DFT results

cubic MnZnFe$_{4}$O$_{8}$ (space group F$\bar{4}$3m), platinum at the iron position (PtFe), 1-in-8 replacement; r²SCAN+rVV10; net spin magnetization integrated over the cell 44 μ_B; maximum spin magnetic moment on a single atom 4.235 μ_B
orthorhombic ordered Ga$_{0.125}$Al$_{0.875}$N (space group Amm2), neutral nitrogen vacancy defect (VN) (site 1 of 6), 48-atom simulation cell; r²SCAN+D3(BJ)-ATM; net spin magnetization integrated over the cell 1 μ_B; maximum spin magnetic moment on a single atom 0.089 μ_B
MgCdZn4S6 (space group P3m1), neutral H interstitial, 36-atom cell; vdW-DF2 (remark: doubtful: the moment doesn't fit the electron count, so bands are partly filled on this k-mesh); net spin magnetization integrated over the cell 0.875 μ_B; maximum spin magnetic moment on a single atom 0.284 μ_B
Mn2CoAl (space group F-43m), Zr substituting for Mn (next to 4 Co and 4 Mn), 1 in 16; DFT-PBEsol (remark: doubtful); net spin magnetization integrated over the cell 13.09 μ_B; maximum spin magnetic moment on a single atom 2.493 μ_B
trigonal Ga$_{3}$Se$_{2}$S (space group P3m1), bismuth at the sulfur position (BiS) (site 2 of 2), 1-in-6 replacement; rVV10 (remark: doubtful); net spin magnetization integrated over the cell 0.247 μ_B; maximum spin magnetic moment on a single atom 0.039 μ_B
rhombohedral TlGaF$_{6}$ (space group R$\bar{3}$), zinc at the gallium position (ZnGa), 1-in-4 replacement; r²SCAN+D3(BJ); net spin magnetization integrated over the cell 1 μ_B; maximum spin magnetic moment on a single atom 0.249 μ_B
X1-LSO, manganese at the silicon position (MnSi), 1-in-4 replacement; DFT-PBEsol; net spin magnetization integrated over the cell 3 μ_B; maximum spin magnetic moment on a single atom 2.252 μ_B
eitelite Na$_{2}$MgC$_{2}$O$_{6}$, neutral magnesium vacancy defect (VMg), 44-atom simulation cell; TPSS; net spin magnetization integrated over the cell 2 μ_B; maximum spin magnetic moment on a single atom 0.122 μ_B
SrS2 (space group C2/c), N substituting for S, 1 in 16; DFT-PBEsol; net spin magnetization integrated over the cell 1 μ_B; maximum spin magnetic moment on a single atom 0.401 μ_B
MgC2 (space group P42/mnm), Cl substituting for Mg, 1 in 16; r²SCAN+rVV10; net spin magnetization integrated over the cell 1 μ_B; maximum spin magnetic moment on a single atom 0.304 μ_B
orthorhombic Rb$_{2}$Co$_{2}$NiS$_{4}$ (space group Fmmm), neutral nickel vacancy defect (VNi), 36-atom simulation cell; vdW-DF2; net spin magnetization integrated over the cell 10 μ_B; maximum spin magnetic moment on a single atom 1.075 μ_B
MgAl2Se4 (space group I-4), neutral Mg vacancy, 35-atom cell; TASK; net spin magnetization integrated over the cell 2 μ_B; maximum spin magnetic moment on a single atom 0.257 μ_B
Sr2SnO4 (space group Cmce), Cu substituting for Sn, 1 in 4; DFT-r2SCAN; net spin magnetization integrated over the cell 1 μ_B; maximum spin magnetic moment on a single atom 0.515 μ_B
tetragonal ordered Sc$_{0.4}$In$_{0.2}$Al$_{0.4}$N (space group I4mm), zirconium at the scandium position (ZrSc) (site 2 of 2), 1-in-10 replacement; DFT-HSE06 (remark: doubtful); net spin magnetization integrated over the cell 0.000 μ_B; maximum spin magnetic moment on a single atom 0.000 μ_B
cubic CrPt$_{6}$Cu (space group Fm$\bar{3}$m), neutral chromium-on-copper antisite (CrCu), 32-atom simulation cell; BEEF-vdW (remark: doubtful); net spin magnetization integrated over the cell 12.92 μ_B
rhombohedral SrBi$_{2}$Al$_{2}$O$_{7}$ (space group R32), tin at the bismuth position (SnBi), 1-in-8 replacement; DFT-PBEsol; net spin magnetization integrated over the cell 1 μ_B; maximum spin magnetic moment on a single atom 0.115 μ_B
rhombohedral YLu$_{2}$ScO$_{6}$ (space group R3), neutral lutetium vacancy defect (VLu) (site 2 of 2), 30-atom simulation cell; mTASK; net spin magnetization integrated over the cell 3 μ_B; maximum spin magnetic moment on a single atom 0.511 μ_B
monoclinic indium tantalate, zinc at the indium position (ZnIn), x_Zn = 12.5%; DFT (LDA) (remark: doubtful: the moment doesn't fit the electron count, so bands are partly filled on this k-mesh); net spin magnetization integrated over the cell 0.803 μ_B; maximum spin magnetic moment on a single atom 0.075 μ_B
triclinic Al$_{7}$P$_{3}$As$_{4}$ (space group P1), neutral aluminum vacancy defect (VAl) (site 6 of 7), 28-atom simulation cell; revTPSS (remark: doubtful); net spin magnetization integrated over the cell 0.246 μ_B; maximum spin magnetic moment on a single atom 0.249 μ_B
trigonal HfSnS$_{2}$Se$_{2}$ (space group P3m1), antimony at the tin position (SbSn) (next to 6 Se), 1-in-8 replacement; HSE06+D3(BJ) (remark: doubtful); net spin magnetization integrated over the cell 0.500 μ_B; maximum spin magnetic moment on a single atom 0.091 μ_B
W2Mo2S5Se3 (space group Cm), Sb substituting for S (site 5 of 5), 10% Sb; rVV10 (remark: doubtful: the moment doesn't fit the electron count, so bands are partly filled on this k-mesh); net spin magnetization integrated over the cell 0.806 μ_B; maximum spin magnetic moment on a single atom 0.124 μ_B
tetragonal Ta$_{2}$VO$_{6}$ (space group P4$_{2}$/mnm), indium at the vanadium position ($\mathrm{In_{V}}$), 1-in-4 replacement; r²SCAN+rVV10 (remark: not the ground state; doubtful: the moment doesn't fit the electron count, so bands are partly filled on this k-mesh); net spin magnetization integrated over the cell 8.834 μ_B; maximum spin magnetic moment on a single atom 2.214 μ_B
tetragonal Ti$_{3}$GeO$_{8}$ (space group P$\bar{4}$m2), neutral oxygen vacancy defect (VO) (site 2 of 4), 48-atom simulation cell; DFT-PBEsol (remark: doubtful); net spin magnetization integrated over the cell 0.365 μ_B; maximum spin magnetic moment on a single atom 0.038 μ_B
orthorhombic BeSiN2 (space group Pna21), Se substituting for N (site 2 of 2), 1 in 32; r²SCAN+D3(BJ); net spin magnetization integrated over the cell 1 μ_B; maximum spin magnetic moment on a single atom 0.080 μ_B
monoclinic Na$_{2}$CoSnO$_{4}$ (space group P2/m), antimony at the tin position (SbSn), 1-in-4 replacement; DFT-r2SCAN; net spin magnetization integrated over the cell 11.06 μ_B; maximum spin magnetic moment on a single atom 2.494 μ_B
Mg2C (space group Fm-3m), Pd substituting for Mg, 6.25% Pd; DFT-r2SCAN (remark: doubtful: the moment doesn't fit the electron count, so bands are partly filled on this k-mesh); net spin magnetization integrated over the cell 1.476 μ_B; maximum spin magnetic moment on a single atom 0.349 μ_B
Li4Ca2MgSi2N6 (space group C2/m), Bi substituting for Si, 1 in 4; DFT-PBEsol; net spin magnetization integrated over the cell 1 μ_B; maximum spin magnetic moment on a single atom 0.213 μ_B
tiemannite (mercury selenide), nickel at the mercury position (NiHg), 1-in-16 replacement; DFT-HSE06 (remark: doubtful: a hybrid seldom loses a moment, so this one has probably kept a false state from its start); net spin magnetization integrated over the cell 0.000 μ_B; maximum spin magnetic moment on a single atom 0.000 μ_B
GaAl3P3Sb (space group P3m1), neutral Ga vacancy, 32-atom cell; WC (remark: doubtful: the moment doesn't fit the electron count, so bands are partly filled on this k-mesh); net spin magnetization integrated over the cell 0.872 μ_B; maximum spin magnetic moment on a single atom 0.493 μ_B
trigonal MgZn$_{5}$S$_{5}$Se (space group P3m1), phosphorus at the selenium position (PSe), 1-in-4 replacement; DFT-r2SCAN (remark: doubtful: the moment doesn't fit the electron count, so bands are partly filled on this k-mesh); net spin magnetization integrated over the cell 0.556 μ_B; maximum spin magnetic moment on a single atom 0.167 μ_B
L12 MnNi$_{3}$, germanium at the nickel position (GeNi), 1-in-24 replacement; DFT-r2SCAN (remark: doubtful); net spin magnetization integrated over the cell 43.54 μ_B
K2TaNbO6 (space group Cm), neutral K vacancy (site 1 of 2), 30-atom cell; r²SCAN+D3(BJ) (remark: doubtful); net spin magnetization integrated over the cell 0.500 μ_B; maximum spin magnetic moment on a single atom 0.050 μ_B